In3GaSe2S2 in P3m1, +3% biaxial strain in the (0001) plane, other dimensions held by LDA -> strain energy 13.99 meV atom⁻¹, average in-plane stress (σ_xx + σ_yy)/2 (tensile > 0) 2.762 GPa
potassium aluminum hafnium oxide (KAlHf₂O₆) in P4/mmm by r²SCAN -> heat of formation -2.7 eV/atom